DFT results

HSE06 gives Na2TlBiCl6 (R3) a calculated least direct gap of 4.69 eV, a calculated band gap with spin-orbit coupling of 3.35 eV and a calculated least direct gap with spin-orbit coupling of 3.37 eV. r²SCAN+rVV10 gives Pb2ZnCl6 (C2/c) a calculated least direct gap of 3.90 eV and a calculated band gap with spin-orbit coupling of 3.21 eV.